At the r²SCAN level, HfGe3O8 (space group Cmmm) (-3.6% biaxial strain in the (001) plane) shows an average in-plane stress (tensile positive) of -16.94 GPa.